{"compound": "BaI2", "space_group": "P-62m", "method": "PBE+D3", "remark": "doubtful: it includes the strain energy of another functional's geometry", "structural energy difference relative to the Pnma form [meV per atom]": 5.80}
{"compound": "SnS", "space_group": "F-43m", "method": "vdW-DF2", "structural energy difference relative to the Pnma form [meV per atom]": 210.3}
{"compound": "hexagonal barium dichloride", "method": "PBE", "remark": "doubtful: it includes the strain energy of another functional's geometry", "structural energy difference relative to the Pnma form [meV per atom]": 5.10}
{"compound": "cinnabar-type mercury monoxide", "method": "revPBE+D3(BJ)", "structural energy difference relative to the Pnma form [meV per atom]": 1.06}
{"compound": "KNO3", "space_group": "Pmmn", "system": "started as P21/m", "method": "PET-MAD-S 1.6+D3(BJ) (machine-learned potential)", "structural energy difference relative to the Pnma form [meV per atom]": 7.32}
{"compound": "calcium dihydride", "space_group": "P4₂/mnm, tetragonal", "method": "rSCAN", "remark": "doubtful: it includes the strain energy of another functional's geometry", "structural energy difference relative to the Pnma form [meV per atom]": 124.3}
{"compound": "fluorite-type plumbous fluoride", "system": "relaxed from Aea2", "method": "PBEsol", "structural energy difference relative to the Pnma form [meV per atom]": -13.63}
{"compound": "Rh2O3(II)-type diindium trioxide", "method": "PBE", "structural energy difference relative to the Pnma form [meV per atom]": -176.5}
{"compound": "caesium lead bromide", "space_group": "I4/mcm, tetragonal", "method": "r2SCAN", "structural energy difference relative to the Pnma form [meV per atom]": 5.10}
{"compound": "AgTe", "space_group": "Fm-3m, cubic", "method": "SCAN", "remark": "doubtful: it includes the strain energy of another functional's geometry", "structural energy difference relative to the Pnma form [meV per atom]": 34.21}
{"compound": "CaCo₂O₄", "space_group": "Fd-3m, cubic", "method": "PBE", "remark": "doubtful: it includes the strain energy of another functional's geometry", "structural energy difference relative to the Pnma form [meV per atom]": 43.89}
{"compound": "dimagnesium silicate", "space_group": "P-3m1, trigonal", "system": "initial structure: C2/m", "method": "r2SCAN", "structural energy difference relative to the Pnma form [meV per atom]": 232.7}
{"compound": "rutile titanium(IV) oxide", "method": "GFN1-xTB (tight binding)", "structural energy difference relative to the Pnma form [meV per atom]": -126.3}
{"compound": "vaterite calcium carbonate (Ama2 model)", "method": "PBEsol", "structural energy difference relative to the Pnma form [meV per atom]": 31.68}
{"compound": "iridium disulphide", "space_group": "Pa-3, cubic", "method": "optB88-vdW", "remark": "doubtful: it includes the strain energy of another functional's geometry", "structural energy difference relative to the Pnma form [meV per atom]": 98.50}
{"compound": "lithium metatantalate", "space_group": "P4/mbm, tetragonal", "method": "r2SCAN", "remark": "doubtful: it includes the strain energy of another functional's geometry", "structural energy difference relative to the Pnma form [meV per atom]": -11.98}
{"compound": "cubic strontium zirconium trioxide", "space_group": "Pm-3m, cubic", "method": "rigid-ion Morse (force field)", "structural energy difference relative to the Pnma form [meV per atom]": 20.89}
{"compound": "platinum monosilicide", "space_group": "P6₃mc, hexagonal", "method": "SCAN", "remark": "doubtful: it includes the strain energy of another functional's geometry", "structural energy difference relative to the Pnma form [meV per atom]": 317.4}
{"compound": "germanium(II) selenide", "space_group": "P6₃mc, hexagonal", "method": "r2SCAN+rVV10", "remark": "doubtful: it includes the strain energy of another functional's geometry", "structural energy difference relative to the Pnma form [meV per atom]": 196.8}
{"compound": "beta-SnSe", "space_group": "Cmcm", "method": "MACE-MPA-0 (machine-learned potential)", "remark": "doubtful: it includes the strain energy of another functional's geometry", "structural energy difference relative to the Pnma form [meV per atom]": 10.86}
{"compound": "MnAs", "space_group": "F-43m", "method": "r2SCAN", "remark": "doubtful: the reference from which the result counts may be unsound", "structural energy difference relative to the Pnma form [meV per atom]": 286.0}
{"compound": "bismuth(III) fluoride", "space_group": "P6₃/mmc, hexagonal", "method": "PBE", "structural energy difference relative to the Pnma form [meV per atom]": 61.50}
{"compound": "manganese(IV) oxide", "space_group": "Pnnm, orthorhombic", "method": "LDA+U", "remark": "not the ground state; doubtful: it includes the strain energy of another functional's geometry", "structural energy difference relative to the Pnma form [meV per atom]": -3.28}
{"compound": "iridium monosilicide", "space_group": "F-43m, cubic", "method": "r2SCAN", "remark": "doubtful: it includes the strain energy of another functional's geometry", "structural energy difference relative to the Pnma form [meV per atom]": 516.9}